## amorphous SiO2 with 4.1 OH per nm², Ge2H6 adsorbed, 1.45 nm² cell
transition-state theory on rev-vdW-DF2//r²SCAN+rVV10 results
remark: not checked against measurements; one patch of a glass that a learned potential made; the slab has a lower form
Arrhenius activation energy of molecular desorption (250 °C): 0.41 eV
log10 of the rate constant of molecular desorption in s⁻¹ (150 °C): 10.8
log10 of the rate constant of molecular desorption in s⁻¹ (250 °C): 11.7
log10 of the rate constant of molecular desorption in s⁻¹ (350 °C): 12.4
log10 of the rate constant of molecular desorption in s⁻¹ (450 °C): 12.8

## bare W(110), MoOCl4 adsorbed on a full inhibitor layer of bis(dimethylamino)dimethylsilane (bound by SiMe2(NMe2)2 → SiC4H12N* + C2H6N*; 1.3 per nm²), less one molecule per cell,, 1.48 nm² cell
transition-state theory on r²SCAN+rVV10 results
remark: not checked against measurements; with estimated vibrations
Arrhenius activation energy of molecular desorption (400 °C): 5.94 eV
log10 of the prefactor of molecular desorption in s⁻¹ (400 °C): 18.0
log10 of the rate constant of molecular desorption in s⁻¹ (250 °C): -39.3
log10 of the rate constant of molecular desorption in s⁻¹ (400 °C): -26.5
log10 of the rate constant of molecular desorption in s⁻¹ (550 °C): -18.4

## amorphous Si3N4 with 4.3 NH2 and 4.3 NH per nm², dicarbonyl(methylcyclopentadienyl)(nitrosyl)molybdenum adsorbed on a full inhibitor layer of acetic acid (bound by AcOH + NH2* → C2H3O2* + NH3; 4.3 per nm²), less one molecule per cell,, 1.16 nm² cell
transition-state theory on ωB97M-V//r²SCAN+rVV10 results
remark: not checked against measurements; one patch of a glass that a learned potential made; the slab has a lower form; with estimated vibrations
Arrhenius activation energy of molecular desorption (250 °C): 0.86 eV
log10 of the rate constant of molecular desorption in s⁻¹ (150 °C): 7.7
log10 of the rate constant of molecular desorption in s⁻¹ (250 °C): 9.6
log10 of the rate constant of molecular desorption in s⁻¹ (350 °C): 10.9

## H/Ru(0001) (θ = 1 ML, fcc hollows), MoCl5 adsorbed, 1.01 nm² supercell
transition-state theory on r²SCAN+rVV10 results
remark: not checked against measurements; another reaction may be faster; crowded by its periodic images; the adsorbed molecule is an ion
Arrhenius activation energy of molecular desorption (250 °C): 0.72 eV
log10 of the prefactor of molecular desorption in s⁻¹ (250 °C): 16.7
log10 of the rate constant of molecular desorption in s⁻¹ (150 °C): 8.1
log10 of the rate constant of molecular desorption in s⁻¹ (250 °C): 9.8
log10 of the rate constant of molecular desorption in s⁻¹ (350 °C): 10.9
log10 of the rate constant of molecular desorption in s⁻¹ (450 °C): 11.7